## CrMo2V (P4/mmm, No. 123)
r2SCAN results
400–700 nm absorption cross section per volume of a sphere in water in the small-particle limit: 9.1 μm²/μm³
700–1350 nm absorption cross section per volume of a sphere in water in the small-particle limit: 3.6 μm²/μm³

## I8Na3PuTl3 (R-3m, No. 166)
r2SCAN+U results
depth of the opposite-spin VBM below the overall VBM: 2.66 eV
opposite-spin conduction band edge above the CBM: 0.03 eV

## Au4Pd3Zn2 (Immm, No. 71)
r2SCAN results
bandgap calculated with spin–orbit coupling (SOC): 0.00 eV

## MnV3 (Pm-3n, No. 223)
r2SCAN results
unscreened Drude plasma frequency ħω_p: 3.41 eV
position of the lowest plasmon resonance: 11.13 eV
−ε1/ε2 at 633 nm: 0.32
solar absorptance of an opaque sample: 35 %
light transmittance τv of a 10 nm layer: 16 %
⟨ε2^inter⟩ (800–2500 nm): 65

## cubic double perovskite CrO6Sr2Ta
r2SCAN+U shifted to the HSE06 gap results
threshold energy for direct absorption of 10 per micrometer: 4.98 eV
589 nm absorption coefficient due to k-conserving transitions: 0.00 per μm
limiting efficiency of a 0.5-micrometre-thick solar cell based on the direct absorption spectrum: 0.0 %

## GeO2 (C2/c, No. 15)
r2SCAN shifted to the HSE06 gap results
threshold energy for direct absorption of 1 per micrometer: 6.11 eV
theoretical absorption onset relative to the band gap: 0.56 eV
threshold energy for direct absorption of 10 per micrometer: 6.50 eV
589 nm absorption coefficient due to k-conserving transitions: 0.00 per μm
limiting efficiency of a 0.5-micrometre-thick solar cell based on the direct absorption spectrum: 0.0 %

## FeGeRh (P4/nmm, No. 129)
r2SCAN results
ΔEf: -0.34 eV/atom

## O5Ti3 (P1, No. 1)
r2SCAN+U results
distance between the nearest titanium and oxygen atoms: 1.83 Å